Simulation summary

| compound | method | remark | ΔE of dissociation at 0 K [eV] |
|---|---|---|---|
| gas-phase dissociation WCl5(NHtBu)⁺ → WCl4(NHtBu)⁺ + Cl | ωB97M-V//ωB97X-D3(BJ) | not checked against measurements; the ion is at best metastable | 1.02 |